First-principles data

Crystal  Symmetry  System  Functional  Remark  Result
MgSe2Zr  P6_3/mmc  -  r²SCAN  -  a-axis lattice constant 3.738 angstrom; lattice constant c 13.40 angstrom; density 5.602 g/cm3; average nearest-neighbor distance ⟨dNN⟩ 2.713 angstrom; minimum interatomic distance 2.693 angstrom
Rh3Sn4(100) surface  C2/m  slab thickness = 12.5 Å  r²SCAN  -  density of states within about 0.2 eV of the Fermi energy 0.446 states/eV per atom
Hg2MgTe3  Cmc2_1  -  TM  -  direction-averaged hole mass mh (harmonic mean) 0.182 mₑ
Mg2Al3GaO8  Cm  -  HSE  -  a-axis lattice constant 9.977 angstrom; lattice parameter b 5.728 angstrom; lattice constant c 5.753 angstrom
Ge3Nb4Ti  I4/mcm  -  HSE  doubtful: it includes the strain energy of another functional's geometry  heat of formation -0.64 eV atom⁻¹
Co2NiSi5V(11-20) surface  P3m1  slab thickness = 3.8 Å  GGA-PBEsol  -  work function φ 4.79 eV
As2Ge2Sr  R-3m  -  LDA (VWN)  -  theoretical bandgap energy 0.00 eV
CuNa5O2Te  P4/mmm  neutral copper self-interstitial (Cu(i)), periodic cell with 36 atoms  HSE  -  theoretical largest spacing between adjacent energy levels near the Fermi level 1.210 eV; theoretical HOMO-LUMO energy gap ΔEHL 0.776 eV; total magnetization of the cell 1 Bohr magnetons; largest single-site spin moment (m_max) 0.346 Bohr magnetons
Co2FeGa  Fm-3m  -  GGA-PBEsol  -  density of states within about 0.4 eV of the Fermi energy 0.480 states/eV per atom; spin polarisation of the electronic states near the Fermi level -8.43 %; largest single-site spin moment (m_max) 2.769 Bohr magnetons
PbSn2HgTe4  P2/m  In substituting for Sn (site 2 of 2), 25% In  SCAN  -  density of states within about 0.4 eV of the Fermi energy 0.394 states/eV per atom
CrN3Ti2  C2/m  -  GGA-PBEsol  -  density of states within about 0.4 eV of the Fermi energy 0.407 states/eV per atom; spin polarisation of the electronic states near the Fermi level -21.81 %; largest single-site spin moment (m_max) 1.692 Bohr magnetons
CuGa2Te4  -  (101) thin film, thickness ≈ 10 Å, indices referred to the ordered cell, Se substituted for the outermost Te  DFT-LDA  -  work function φ 5.53 eV
Pt3Ti2Zn2(0001) surface  R-3m  slab thickness = 6.6 Å  optPBE-vdW  -  work function φ 4.60 eV
AlCNSi  P3m1  -  HSE  -  theoretical min. direct gap 5.397 eV
wurtzite-stannite Cu2MgS4Si  -  substitutional chromium impurity at the copper site (Cr(Cu)), substituted fraction x = 1/8  HSE  -  a-axis lattice constant 7.573 angstrom; lattice parameter b 6.512 angstrom; lattice constant c 6.232 angstrom; average distance from the dopant site to its 4 nearest neighbors 2.451 angstrom; ΔV_atom/V_atom 1.245 %
IrKSeTe  C2/m  -  PBEsol0  -  theoretical bandgap energy 2.10 eV
HfMg3Zr12  P4/mmm  neutral hafnium self-interstitial (Hf(i)), 32-atom supercell, referenced to the pure elements  HSE  doubtful: it includes the strain energy of another functional's geometry  ΔEf 4.14 eV
AgAuGe2La  I-4m2  -  HSE  -  density of states within about 0.2 eV of the Fermi energy 0.220 states/eV per atom
Ba2Fe3O9Sr  P-3m1  -  HSE  -  theoretical bandgap energy 0.00 eV
As2Cs3KNaRb  P3m1  -  GGA-PBEsol  -  ΔE_mix vs. P-6m2 Rb4KNaAs2 and P-6m2 Cs4KNaAs2 3.051 meV per atom
InGaSe2  Pmma  -  GW (G₀W₀@r²SCAN)  -  theoretical largest spacing between adjacent energy levels near the Fermi level 1.728 eV; theoretical HOMO-LUMO energy gap ΔEHL 1.728 eV
Ge3Te4  C2/m  -  GGA-PBEsol  -  density of states within about 0.2 eV of the Fermi energy 0.386 states/eV per atom; GH 18.58 GPa; aggregate Young's modulus Y (VRH) 48.53 GPa; VRH Poisson's ratio 0.306; speed of sound (longitudinal, polycrystalline) 3.222 km/s; shear sound speed (polycrystalline) 1.703 km/s
LiAgCl2  I-42d  neutral Li-on-Ag antisite, 32-atom cell  HISS  -  theoretical largest spacing between adjacent energy levels near the Fermi level 4.936 eV; theoretical HOMO-LUMO energy gap ΔEHL 4.936 eV
SnO2  Pnma  (001) surface, 11.3 Å film  HISS  doubtful: it includes the strain energy of another functional's geometry  surface energy γ 0.92 J m-2